Calculated properties

Zr3TaC2N2 in R-3m, no. 166, (11-20) surface plane, 8.0 Å thin film by r²SCAN+SOC → theoretical energy gap 0.00 eV
ordered Mg0.5Cd0.5S0.5Se0.5 in Pmc21, no. 26, Te(Se), 1 in every 8 substituted by HSE06 → unit-cell parameter a 4.223 Å, b-axis length 7.268 Å, lattice constant c 6.817 Å, avg. dopant–NN distance (4 neighbors) 2.771 Å, per-atom volume change ΔV/V_0 1.411 %
Cu2Ni3Ge2 in R-3m, no. 166, (0001) surface plane, 12.3 Å thin film by optPBE-vdW (remark: doubtful: it includes the strain energy of another functional's geometry) → E_surf 1.20 J/m2
TaIr in Pmma, no. 51 by vdW-DF2 → mean density of states in a window of roughly ±0.4 eV centred on E_F 0.787 states/eV per atom